First-principles data

Task: estimate the HSE06+BSE result for NaMg2AlS4 (space group I-42m, No. 121) (-1.2% biaxial strain in the (100) plane).
Answer: 589 nm refractive index with excitonic contributions included 2.248

Experiment gives unstrained SiC (2H, P63mc) a refractive index of 2.6686 (at 500 nm).
Q: What does HSE06+BSE give for wurtzite carborundum (+1.5% biaxial strain in the (11-20) plane, other dimensions held)?
A: The 589 nm refractive index with excitonic contributions included is 2.754.

Task: estimate the HSE06+BSE result for ordered MgS0.5Se0.5 (space group R-3m, No. 166).
Answer: 589 nm refractive index with excitonic contributions included 2.608

Task: estimate the HSE06+BSE result for CsLiSe (space group P4/nmm, No. 129).
Answer: 589 nm refractive index with excitonic contributions included 2.305

Q: What does HSE06+BSE give for Al2Ge2O7 (space group C2/m, No. 12)?
A: The 589 nm refractive index with excitonic contributions included is 1.893.

Task: estimate the HSE06+BSE result for Rb2NaLiBr4 (space group P4mm, No. 99).
Answer: 589 nm refractive index with excitonic contributions included 1.826

Q: What does HSE06+BSE give for CaAl2SnO6 (space group R3, No. 146)?
A: The 589 nm refractive index with excitonic contributions included is 2.037.

Task: estimate the HSE06+BSE result for triclinic CaGe2O5 (+1% biaxial strain in the (100) plane).
Answer: 589 nm refractive index with excitonic contributions included 1.903

Measurements on unstrained BaO (Fm-3m) find a refractive index of 1.98 (at 589.3 nm, 293 K).
Task: estimate the HSE06+BSE result for rock-salt baria (space group Fm-3m, No. 225) (-2.4% biaxial strain in the (001) plane).
Answer: 589 nm refractive index with excitonic contributions included 2.164

Q: What does HSE06+BSE give for Mg3ZnO4 (space group Pm-3m) (at 10 GPa)?
A: The 589 nm refractive index with excitonic contributions included is 1.841.

Q: What does HSE06+BSE give for Sc2InAlN4 (space group R3m, No. 160) (+1.5% biaxial strain in the (0001) plane)?
A: The 589 nm refractive index with excitonic contributions included is 3.017.

Q: What does HSE06+BSE give for BaBi2ZrO6 (space group R-3, No. 148) (at 3 GPa)?
A: The 589 nm refractive index with excitonic contributions included is 2.376.